DFT results

Formula, Symmetry, System, Functional, Remark, Result
methyl-functionalized amorphous SiO2 (model of SiOCH) with 2.8 Si-CH3/nm² and 1.4 OH/nm², -, "reaction OH* + PhSH → SPh* + H2O (PhSH = benzenethiol), lateral cell area 1.45 nm², under 10 Pa of gas", transition-state theory on r2SCAN+rVV10, not checked against measurements; one patch of a glass that a learned potential made; the slab may have a lower form, "Arrhenius desorption energy E_des of the gaseous product, T = 250 °C 0.25 eV; log10 of the pre-exponential of the product desorption step in s⁻¹ at 250 °C 14.4; log10 k_des (k_des in s⁻¹) for the gaseous product at 250 °C 12.0"
surface decomposition of H2O* to OH* + H* on the Al termination of RuAl(100), -, -, r2SCAN+rVV10//rev-vdW-DF2, the same calculation in rev-vdW-DF2 missed its lab check, forward activation barrier from the adsorbed reactant 0.43 eV; energy of the activated complex relative to the reactant in the gas phase -0.27 eV
the reaction star-C4* → CCC* + C* on Ru(0001), -, star-C4: three bare carbon atoms around a fourth, optB88-vdW//rev-vdW-DF2, not checked against measurements, reaction energy at infinite separation of the adsorbed species -0.68 eV
Si substituting for one Al atom in the top layer of Al/Co-terminated CoAl(110), -, -, rev-vdW-DF2, -, height of Si relative to the top atomic plane of the clean surface -0.14 Å; off-site displacement of Si 0.14 Å; shortest Si–Co distance 2.37 Å; shortest Si–Al distance 2.84 Å; Bader charge on Si 0.07 e; maximal displacement magnitude among host atoms 0.09 Å
Sr3In11, Immm, "r2SCAN structure, axes a < b < c", HSE06 hybrid DFT, -, average carrier speed at the Fermi level 8.68 ×10⁵ m/s
gaseous Ru(acac)2(CO)⁺, -, "doublet, cation of: bis(acetylacetonato)(carbonyl)ruthenium", ωB97X-D3(BJ), -, distance from central Ru to ligand O 1.968 Å; distance from central Ru to ligand C 1.821 Å; smallest angle between Ru–C and Ru–O bonds at the same Ru atom 94 deg; largest angle subtended at Ru by C and O 95 deg; smallest O–Ru–O valence angle 88 deg; maximum bond angle θ(O-Ru-O) 171 deg
otherwise H-covered Si(001)-2×1, -, "reaction Ge2H6(g) → Ge2H5* + H* (dissociative adsorption) at the two atoms of one dimer (bare Si and bare Si), 2.36 nm² cell", transition-state theory on r2SCAN+rVV10, this method missed its lab check on barriers, "log rate (base 10, s⁻¹ per free site) with the gas at 1 Torr as the initial state, at 400 °C 2.9; log rate (base 10, s⁻¹ per free site) with the gas at 1 Torr as the initial state, at 600 °C 2.6; log rate (base 10, s⁻¹ per free site) with the gas at 1 Torr as the initial state, at 800 °C 2.4; log rate (base 10, s⁻¹ per free site) with the gas at 1 Torr as the initial state, at 1000 °C 2.4; log k (base 10, s⁻¹) referenced to the adsorbed state, T = 400 °C 10.7; log k (base 10, s⁻¹) referenced to the adsorbed state, T = 600 °C 11.1"
monoclinic (P21/c) HfO2 with Mg on 9.38% of the cation sites and compensating vacancies on 4.69% of the O sites, -, "stress-free, one quasi-random Hf29Mg3O61 cell", DFT-LDA, not checked against measurements, energy above the polar orthorhombic phase (Pca2_1) -39.8 meV per formula unit
4H-SiC, P63mc, "Fe on Si's site, 4H polytype, charge -1, spin 5/2, on the hexagonal site of Si, about C3v symmetry, nucleus: Fe with 4 C at 2.00 to 2.01 Å, part of the defect and with the most spin", PBEsol on HSE06 geometries, "transition-metal guests' couplings missed their lab check; the orbital term is left out, and may be large", ⁵⁷Fe Fermi contact coupling -7.34 MHz; ⁵⁷Fe dipolar hyperfine parameter A_dip (A∥ = A_iso + 2A_dip) 0.01 MHz
transformation of HCl plus In(OH)2(PH2)(H2O) into PH3 plus InCl(OH)2(H2O) under aqueous conditions, -, "un-ionized molecules at 1 M in pure water, without explicit solvation", r2SCAN-D4/SMD//B3LYP-D4, checked against only a few measurements, free-energy change ΔG from reactants to products at 25 °C -64.4 kJ/mol
a-InGaZnO4 model prepared by cooling at 3 K/ps, -, "In atom (bonded to 5 O at 2.02 to 2.18 Å), quenched, defect-free, sample ID 8", HSE06 on r2SCAN geometries, "such values missed their lab check, which had only other elements; a learned potential made the glass", nuclear quadrupole interaction constant C_Q(¹¹⁵In) 370 MHz
the gas-phase reaction Mg(OiPr)2 → Mg(OH)(OiPr) + propene, -, -, ωB97M-V//PBE0-D3(BJ), not checked against measurements, Δ‡H at 298 K (one step) 259.0 kJ/mol; one-step Gibbs energy of the transition state relative to the reactants at 298 K and 1 bar 259 kJ/mol; one-step Gibbs energy of the transition state relative to the reactants at 500 K and 1 bar 259 kJ/mol; one-step Gibbs energy of the transition state relative to the reactants at 700 K and 1 bar 258 kJ/mol
"MeSH adsorbed on bare Ge(100), with buckled dimers (p(2×2))", -, associative (non-dissociative) adsorption at 0.78 nm⁻², HSE06-D3//r2SCAN+rVV10, the same calculation in r2SCAN+rVV10 missed its lab check, E_ads (negative for stable adsorption) -1.15 eV
intermetallic CuAl2, I4/mcm, "phosphorus diffusing interstitially, slowest diffusion direction, parallel to the (001) plane", r2SCAN+rVV10 + harmonic transition-state theory on rescaled r2SCAN geometries and vibrations, "not checked against measurements; most of the impurity would be trapped at vacancies, so a measured diffusivity would be lower", "log10 diffusivity (m²/s, T = 100 °C) -26.3; log10 diffusivity (m²/s, T = 400 °C) -17.2; log10 diffusivity (m²/s, T = 800 °C) -13.0; diffusion activation energy Q (from the slope of the Arrhenius plot at 400 °C) 1.51 eV; log₁₀[D₀/(m² s⁻¹)] at 400 °C -5.9"
a free-standing (110) film of 8 cation layers cut from monoclinic (P21/c) ZrO2, -, with 3 HCl taken up on each face per 39 Å² cell, r2SCAN+rVV10, not checked against measurements, average bond distance of surface chlorine coordinated by 1 cation 2.51 Å; avg. Bader charge of surface Cl (1-fold cation-coordinated) -0.66 e; mean bond distance from surface Cl to its 2 nearest-neighbor cations 2.60 Å; average net atomic charge (Bader) of surface chlorine with 2 cation neighbors -0.68 e; mean bond distance from surface O to its 3 nearest-neighbor cations 2.09 Å; average net atomic charge (Bader) of surface oxygen with 3 cation neighbors -1.29 e
zinc oxide ZnO, -, "Bi_Zn defect, ground-state structure at each charge state q", HSE06 hybrid DFT, not checked against measurements, "formation energy relative to the unstrained crystal at -1.5% hydrostatic volume strain, charge +2, Fermi energy at the valence band edge 235 meV; formation energy relative to the unstrained crystal at +1.5% hydrostatic volume strain, charge +2, Fermi energy at the valence band edge -229 meV; change in defect formation energy at -2% biaxial strain in the (001) plane for charge state +2, with the Fermi level at the VBM 398 meV; change in defect formation energy at +2% biaxial strain in the (001) plane for charge state +2, with the Fermi level at the VBM -462 meV; strain-induced shift in formation energy for charge state q = +2 with EF at the valence band maximum, uniaxial stress along [100], ε = -1% 93 meV; strain-induced shift in formation energy for charge state q = +2 with EF at the valence band maximum, uniaxial stress along [100], ε = +1% -31 meV"
monoclinic HfO2, -, "H_i–H_i complex, total magnetic moment 0 μB for q = +2 and 1 μB for q = +1", DD-r2SCAN + one-dimensional multiphonon theory with HSE06 coupling, "one charge is never the lowest (negative U); the pair isn't bound at some charges; from an extrapolated curve; near or past the s-wave limit, so it only shows fast capture; such values missed their lab check badly, and real capture can be far faster", σn(T = 300 K) for direct multiphonon capture of an electron at a defect of charge +2 5.2e-12 cm²
AlN(0001) with 75% NH2 and 25% NH3 on the top-layer Al sites, -, "Cl atom (bonded to Al; accepting an H bond from N; one of 3 alike) of intact adsorbed AlCl3, at a coverage of 1.00/nm²", PBEsol ΔSCF on r2SCAN+rVV10 geometries, not checked against measurements; the slab has an unscreened polarization field, Cl 2p3/2 binding energy shift relative to Cl bonded to Al in gas-phase AlCl3 -4.96 eV
"SiMe3(OEt) adsorbed on amorphous Si2N2O with 1.7 NH2, 3.4 OH and 3.4 NH per nm²", -, associative (non-dissociative) adsorption at 0.85 nm⁻², RPBE-D3//r2SCAN+rVV10, "not checked against measurements; one small patch, and a learned potential made the glass; the surface is metastable, as it has a lower form", E_ads (negative for stable adsorption) -0.81 eV
"CH3I adsorbate on NiSi2(111), Si-terminated", -, -, optB88-vdW//rev-vdW-DF2, the same calculation in rev-vdW-DF2 missed its lab check, "adsorption energy (negative values indicate binding) -0.43 eV; formation energy taking CH4(g), HI(g) and H2(g) as reference states 0.20 eV"
Si adatom on the Mo(110) surface with an initial Si areal density of 10.7 nm⁻², -, surface cell area 1.12 nm², r2SCAN+rVV10//rev-vdW-DF2, the same calculation in rev-vdW-DF2 missed its lab check on clean surfaces; an adsorbed state may be short-lived, formation energy relative to SiH4(g) and H2(g) -0.74 eV; change in E_ads with respect to the pristine surface (positive = less strongly bound) 0.46 eV
bond scission of adsorbed C2H5 that gives CH3* and CH2* on the Si-terminated (10-12) surface of TaSi2, -, -, r2SCAN+rVV10//rev-vdW-DF2, the same calculation in rev-vdW-DF2 missed its lab check, forward activation barrier from the adsorbed reactant 1.87 eV
indium aluminum arsenide In3AlAs4, P-43m, "Na_In defect, ordered alloy, elemental reference states for all atomic chemical potentials", HSE06 hybrid DFT, not checked against measurements, "formation energy for EF in the middle of the band gap 2.18 eV; equilibrium charge state for a mid-gap Fermi level -2 e; defect formation energy ΔHD,q (q = 0, EF = EV) 2.33 eV; defect formation energy ΔHD,q (q = -1, EF = EV) 2.74 eV; defect formation energy ΔHD,q (q = -2, EF = EV) 3.21 eV"
O2 substituting for S in freestanding single-layer GaS, -, -, r2SCAN+rVV10, an unsure charge correction; such values missed their lab check, ε(-1/-2) − Ev 3.67 eV; Ec − ε(-1/-2) -0.86 eV; CTL (-1/-2) w.r.t. vacuum -2.83 eV
Al, Fm-3m, "randomly distributed H interstitials, 5.8 defects per 100 lattice sites, static lattice, directionally averaged", LDA + Kubo-Greenwood on PBEsol geometries, not checked against measurements, electrical resistivity in the T → 0 limit 4.1 μΩ-cm; ρ_res/c (c = defect concentration) 0.71 μΩ cm per % of sites
Pd substituting for one Al atom in the top layer of Al/Sc-terminated Al3Sc(111), -, -, BEEF-vdW on rescaled rev-vdW-DF2 geometries, the same calculation in rev-vdW-DF2 missed its lab check on pure metals, "E_f(Pd_Al) with respect to solid Pd and Al -0.63 eV; impurity segregation energy, E(this site) − E(same site type 4.9 Å deep) 0.21 eV"
the gas-phase dissociation cyclohexanone⁺ → C6H9O (SMILES O=C1[CH]CCCC1) + H⁺, -, -, ωB97M-V//ωB97X-D3(BJ), not checked against measurements, dissociation energy (T = 0 K) 8.26 eV
oxygen interstitial (O_i) in amorphous In-Ga oxide with In:Ga = 3:1, -, "site forming a peroxide in charge state 0, one O bonded to Ga (1.90 Å) and two In (2.24 and 2.45 Å), the other to two In (2.18 and 2.28 Å)", DD-PBE0, "a learned potential made the glass; not checked against measurements, and a related check on crystals missed; one site in one model", Ec − ε(0/-2) 0.87 eV; ε(0/-2) − Ev 2.13 eV
gas-phase SiClBr3 fragmenting into SiBr3 and atomic chlorine, -, -, r2SCAN-D4//ωB97X-D3(BJ), not checked against measurements, bond dissociation energy (BDE) at 0 K 4.35 eV
single copper adatom on copper (111) with cobalt on a quarter of the top-layer lattice sites, -, -, transition-state theory on RPBE with PBEsol's prefactor, "not checked against measurements; the added element's arrangement is assumed; only a scale, as the barrier is under 3 kT", per-path rate constant for hopping in the lowest-barrier direction at 250 °C 1.3e+11 s⁻¹; per-path rate constant for hopping in the lowest-barrier direction at 400 °C 2.4e+11 s⁻¹
Pb(NO3)(H2O)4⁺ (aq), -, "roughly square pyramidal, singlet, ligand bound by 1 O; ligand, in any protonation state: nitrate", ωB97M-V/SMD//B3LYP-D4 with no outer waters, -, ligand O–Pb Wiberg bond order 0.22; smallest Pb–O(water) Wiberg bond index (WBI) 0.21; largest Pb–water Wiberg bond order 0.22
Σ17 (530)[001] symmetric tilt grain boundary in C11b WSi2, -, -, DFT (PBEsol), not checked against measurements, GB energy 1.740 J m-2